Calculated properties

monoclinic hafnium oxide in P2₁/c, (Sn(Hf)–Ta(Hf)) defect complex, most stable configuration of each charge state
functional: DD-r²SCAN
remark: not checked against measurements
lowest principal value of the elastic dipole (positive if it expands the crystal) (charge -1, Fermi level at the valence band top): 9.9 eV
middle principal value of the elastic dipole (positive if it expands the crystal) (charge -1, Fermi level at the valence band top): 14.8 eV
highest principal value of the elastic dipole (positive if it expands the crystal) (charge -1, Fermi level at the valence band top): 17.1 eV